Y₅Pd₄In in P4/mmm, #123; r2SCAN meta-GGA; formation enthalpy: -0.86 eV atom⁻¹
YSc₂Ti₃Pt₃ in Amm2, #38; SevenNet-l3i5 (machine-learned potential); formation enthalpy: -0.87 eV atom⁻¹
ordered Mg₀.₇₅Cd₀.₂₅Te in Pm3̄m, #221; TM; formation enthalpy: -0.70 eV atom⁻¹
CaCoNi₂Ga₄ in R3̄m, #166; HSE06 hybrid DFT (remark: doubtful: it includes the strain energy of another functional's geometry); formation enthalpy: -0.33 eV atom⁻¹